Calculated properties

Q: What does r2SCAN+rVV10 give for a surface Zn atom (bonded to 3 O, and to N of the adsorbate; 1.1 Å below the adsorbate-free surface's top heavy atom) beside the adsorbed product of the step O-In(NMe2)2* + H2O → O-In(NMe2)(OH)* + HNMe2 (earlier: In(NMe2)3 monomer binds at O-H and loses NMe2 as HNMe2) on (0001) face of wurtzite-structure ZnO after hydroxylation, carrying 5.6 OH bridges per nm² (surface coverage 0.92 nm⁻²) (remark: the slab has an unscreened polarization field; the product may have lower forms)?
A: The shortest Zn–O bond length is 1.97 Å, the largest bond length d(Zn–O) is 2.03 Å and the Zn–N(ads) bond length is 2.03 Å.